Q: What does r²SCAN+D3(BJ)-ATM give for the (001) face of AuLaZn2 (space group Cmcm, no. 63) (thickness t = 10.1 Å)?
A: The computed band-gap energy is 0.00 eV.

Q: What does GGA-PBEsol give for the Cd_Sn defect (4-fold site) in Ru3Sn7 (space group Im-3m, no. 229) (1/28 substitution) (remark: doubtful)?
A: The ΔE_sub is 1.07 eV.

Q: What does DFT-LDA give for the (100) face of KLi2SbSe4 (space group I-42m, no. 121) (thickness t = 3.5 Å) (remark: doubtful: it includes the strain energy of another functional's geometry)?
A: The γ_surf is 0.37 J/m^2.

Q: What does HSE12s give for the neutral V_Zr defect in a sheet of SeTeZr (simulation box of 36 atoms)?
A: The computed largest energy gap near the Fermi level is 1.106 eV and the computed highest occupied to lowest unoccupied eigenvalue gap is 1.106 eV.

Task: estimate the HSE result for the As_Se defect (next to 1 Rh and 2 Sb) in a sheet of RhSbSe4 (1/24 substitution).
Answer: computed largest energy gap near the Fermi level 0.566 eV and largest on-site spin moment 0.104 μ_B

Task: estimate the GGA-PBEsol result for Co substituting for Al (site 1 of 2) in Sc9Al3O2 (space group P-3m1) (16.7% Co).
Answer: unit cell dimension a 6.157 Å, lattice parameter c 7.486 Å, doped-site bond distance d_avg, averaged over the 12 nearest neighbours 3.017 Å and volume change per atom -1.218 %

Task: estimate the PBEsol+DMFT result for a neutral In-on-Pt antisite in PtPd2In (space group P4/mmm) (32-atom cell).
Answer: largest local d moment surviving at long times in the paramagnet 0.030 μ_B and maximum equal-time d-shell moment 0.712 μ_B

Q: What does GGA-PBEsol give for the (10-11) face of hexagonal Gd2O2S (space group P-3m1, no. 164) (thickness t = 8.9 Å)?
A: The mean NN distance is 2.292 Å, the distance between the top and bottom atomic planes of the slab is 7.663 Å and the minimum interatomic distance is 2.099 Å.

Q: What does optB86b-vdW give for the P_C defect in CSc5 (space group R-3m, no. 166) (1/4 substitution)?
A: The near-Fermi-level density of states (DOS, window half-width ≈ 0.4 eV) is 1.401 states/eV per atom.

Task: estimate the r²SCAN result for the (100) face of Ag2BeS4Sn (space group I-4, no. 82) (thickness t = 14.1 Å).
Answer: γ_surf 0.78 J/m^2

Task: estimate the r²SCAN+SOC result for the (110) face of AuFePt2 (space group P4/mmm, no. 123) (thickness t = 3.9 Å).
Answer: magnetic moment 1.05 Bohr magnetons per atom

Q: What does GGA-PBEsol give for the (110) face of As2LaU (space group P4/mmm, no. 123) (thickness t = 5.9 Å)?
A: The workfunction is 3.40 eV.